{"formula": "am-SiO2 with a surface OH concentration of 4.1 per nm²", "case": "C atom (in a molecule with no bond to the surface; bonded to 3 H and C; one of 4 alike) of intact adsorbed Si(OEt)4, adsorbed at an areal density of 0.69/nm²", "xc": "r2SCAN ΔSCF on r2SCAN+rVV10 geometries", "remark": "its lab check passed, but had no case like this; one small patch, and a learned potential made the glass; the surface is metastable, as it has a lower form", "C 1s core-electron binding energy (CEBE) from the adsorbate-free substrate's vacuum level on a scale anchored to one measured line [eV]": 290.42}
{"formula": "am-HfO2 with a surface OH concentration of 6.7 per nm²", "case": "C atom (bonded to 3 H and N; one of 6 alike) of intact adsorbed ZrCp(NMe2)3, adsorbed at an areal density of 0.84/nm²", "xc": "r2SCAN ΔSCF on r2SCAN+rVV10 geometries", "remark": "its lab check passed, but had no case like this; one small patch, and a learned potential made the glass; a bond of the surface opens", "C 1s core-electron binding energy (CEBE) from the adsorbate-free substrate's vacuum level on a scale anchored to one measured line [eV]": 290.04}
{"formula": "Si(100)-(2×1) with one OH and one H coadsorbed on each dimer in a non-alternating arrangement along the row", "case": "C atom (in CH3; bonded to 3 H, and to Si of the surface) of reacted AlMe3 (split into C2H7AlO (with OH from the slab, on O) and CH3 (on Si)), adsorbed at an areal density of 0.85/nm²", "xc": "r2SCAN ΔSCF on r2SCAN+rVV10 geometries", "remark": "its lab check passed, but had no case like this; other products may be lower", "C 1s core-electron binding energy (CEBE) from the adsorbate-free substrate's vacuum level on a scale anchored to one measured line [eV]": 288.35}
{"formula": "clean Ru(0001) surface", "case": "C atom (in C12H13Ru; bonded to H, 2 C and Ru; C-C 1.44 to 1.52 Å, C-Ru 2.19 Å) of reacted (benzene)(1,3-cyclohexadiene)ruthenium (split into C12H13Ru (on Ru) and H (on Ru)), adsorbed at an areal density of 0.99/nm²", "xc": "r2SCAN ΔSCF on r2SCAN+rVV10 geometries", "remark": "its lab check passed, but had no case like this; other products may be lower", "C 1s core-level binding energy relative to EF (calibrated against one experimental peak) [eV]": 283.76}
{"formula": "clean Mo(110) surface", "case": "C atom (in C6H13S; bonded to 2 H and 2 C; one of 4 alike) of reacted HexSH (split into C6H13S (on Mo) and H (on Mo)), adsorbed at an areal density of 0.89/nm²", "xc": "RPBE ΔSCF on r2SCAN+rVV10 geometries", "remark": "its lab check passed, but had no case like this; other products may be lower", "C 1s core-level binding energy relative to EF (calibrated against one experimental peak) [eV]": 284.65}